Computed values

We ran r²SCAN on the (100) surface of AgCr2S4 (Fd-3m) (ending in 2 S over 2 Cr and, on the other side, ending in Ag over 2 S) and found that its mean surface energy γ is 0.68 J/m2 and its average isotropic surface stress (positive = tensile) is 0.2 N/m. We ran r²SCAN on the (001) surface of Sc3Mg2 (P4/mmm) (Sc-terminated, with Mg, Sc, Mg and Sc beneath and, on the other side, Mg-terminated, with Sc and Sc beneath) and found that its mean surface energy γ is 1.11 J/m2 and its average isotropic surface stress (positive = tensile) is 1.7 N/m. We ran r²SCAN on the (010) surface of V (Pmma) (V-terminated, with V beneath) and found that its mean surface energy γ is 2.67 J/m2 and its average isotropic surface stress (positive = tensile) is 2.2 N/m. Experiment gives V (bcc, Im-3m) a mean surface energy of 2.5 J/m². When the (10-11) surface of ScZrNi4Al2 (P-6m2) (terminated by half a layer of Al, with Sc beneath and, on the other side, terminated by half a layer of Al, with Zr beneath) is calculated with r²SCAN, the mean surface energy γ is 2.15 J/m2 and the average isotropic surface stress (positive = tensile) is 1.4 N/m. When the (0001) surface of Zr4Al3C6 (P63/mmc) (Al-terminated, with C beneath and, on the other side, AlC-terminated, with Al beneath) is calculated with r²SCAN, the mean surface energy γ is 1.82 J/m2 and the average isotropic surface stress (positive = tensile) is 2.6 N/m. We ran r²SCAN on the (10-11) surface of TmCo4B (P6/mmm) (Co-terminated, with Co and 2 Co beneath and, on the other side, Tm-terminated, with Co beneath) and found that its mean surface energy γ is 2.32 J/m2 and its average isotropic surface stress (positive = tensile) is 0.9 N/m. We ran r²SCAN on the (101) surface of CaNi5Ge3 (P4/mbm) (ending in half a plane of Ni over 2 Ni and NiGe2) and found that its mean surface energy γ is 1.51 J/m2 and its average isotropic surface stress (positive = tensile) is 1.0 N/m. We ran r²SCAN on the (001) surface of FePd7 (I4/mmm) (ending in 2 Pd over 2 Pd and FePd and, on the other side, ending in 2 Pd over FePd) and found that its mean surface energy γ is 1.70 J/m2 and its average isotropic surface stress (positive = tensile) is 1.9 N/m. When the (111) surface of B2 ScCo (Co-terminated, with Sc beneath and, on the other side, Sc-terminated, with Co beneath) is calculated with r²SCAN, the mean surface energy γ is 2.04 J/m2 and the average isotropic surface stress (positive = tensile) is 1.9 N/m. We ran r²SCAN on the (100) surface of Ti8CN7 (Fm-3m) (Ti4CN3-terminated, with Ti4N4 beneath and, on the other side, Ti4N4-terminated, with Ti4CN3 beneath) and found that its mean surface energy γ is 1.50 J/m2 and its average isotropic surface stress (positive = tensile) is 3.9 N/m. We ran r²SCAN on the (010) surface of WCo3 (Pmmn) (terminated by 2 Co, with WCo beneath and, on the other side, WCo-terminated, with 2 Co beneath) and found that its mean surface energy γ is 2.95 J/m2 and its average isotropic surface stress (positive = tensile) is 2.0 N/m. We ran r²SCAN on the (010) surface of perovskite CaMoO3 (O-terminated, with Mo beneath and, on the other side, CaO-terminated, with O beneath) and found that its mean surface energy γ is 1.34 J/m2 and its average isotropic surface stress (positive = tensile) is 0.8 N/m. We ran r²SCAN on the (111) surface of Ba2YbReO6 (Fm-3m) (Yb-terminated, with BaO3 beneath and, on the other side, BaO3-terminated, with Re beneath) and found that its mean surface energy γ is 1.25 J/m2 and its average isotropic surface stress (positive = tensile) is 1.2 N/m. When the (001) surface of NbH (Cccm) (Nb-terminated, with H beneath and, on the other side, H-terminated, with Nb beneath) is calculated with r²SCAN, the mean surface energy γ is 2.37 J/m2 and the average isotropic surface stress (positive = tensile) is 3.9 N/m. We ran r²SCAN on the (20-21) surface of ScRu6P4 (P-6m2) (terminated by half a layer of P, with Ru beneath and, on the other side, terminated by half a layer of P, with P and 2 P beneath) and found that its mean surface energy γ is 2.09 J/m2 and its average isotropic surface stress (positive = tensile) is 1.6 N/m. When the (101) surface of BaZnGa2Si (Imm2) (ending in Zn over Ga and, on the other side, ending in Ba over Ga) is calculated with r²SCAN, the mean surface energy γ is 0.86 J/m2 and the average isotropic surface stress (positive = tensile) is 1.4 N/m.